Computed values

Within r²SCAN, Os₃Sn₇ (No. 229) is found to have an energy of formation of 0.05 eV per atom.

Within r²SCAN, CaSi₂ (No. 141) is found to have an interband ε2 (0.5 eV) of 44, an interband ε2 (0.75 eV) of 45, an interband ε2 (1 eV) of 43, an interband ε2 (1.25 eV) of 24, an interband ε2 (1.5 eV) of 19 and an interband ε2 (2 eV) of 10.

Y2GeO5 (C2/c) was studied in HSE06, where its calculated band gap equals 5.86 eV.

Within r²SCAN, Cu₂InAlSeS₃ (No. 1) is found to have a nearest neighbours (Al–S) of 2.27 Å, a nearest neighbours (Cu–S) of 2.29 Å, a nearest neighbours (Al–Se) of 2.39 Å and a nearest neighbours (In–S) of 2.48 Å.

Within r²SCAN, AgInSbS₄ (No. 74) is found to have an elastic constant (C11) of 94.8 GPa, an elastic constant (C12) of 41.8 GPa, an elastic constant (C13) of 59.8 GPa, an elastic constant (C22) of 98.4 GPa, an elastic constant (C23) of 60.7 GPa and an elastic constant (C33) of 86.6 GPa.

Within r²SCAN+rVV10, Cs₃LaCe₂Te₆ (No. 12) is found to have a largest spin moment within a sphere of 1.05 μB.

SrIrZn₃ (No. 12) was studied in r²SCAN, where its reflectance (450 nm) equals 49 %, its reflectance (550 nm) equals 53 %, its reflectance (633 nm) equals 53 % and its reflectance (650 nm) equals 53 %.

Within r²SCAN, YRhAl₁₁ (No. 12) is found to have a volume of 16.7 Å³ per atom.